When beta-NaN$_{3}$ is calculated with LDA (remark: doubtful: it includes the strain energy of another functional's geometry), the formation energy per atom is -0.3 eV atom⁻¹. When it is measured, the formation enthalpy is 22 kJ/mol (298 K). When ScInN2 [P4/mmm] is calculated with PBEsol, the formation energy per atom is -0.9 eV atom⁻¹.